{"compound": "O vacancy with added Cl near the amorphous SiO2/amorphous InGaZnO4 interface (model 2)", "system": "distance from interface 1 into the amorphous InGaZnO4: 6.6 Å", "method": "hybrid DFT (HSE06)", "remark": "one site in one model; shallow levels aren't counted", "stable charge across the gap of amorphous InGaZnO4 [e]": 1}